* NaLiZrSe3 [C2/m, #12]: DFT (LDA) (remark: doubtful: it includes the strain energy of another functional's geometry) energy of mixing from Na2ZrSe3 and Li2ZrSe3 in the C2/m structure 5.302 meV/atom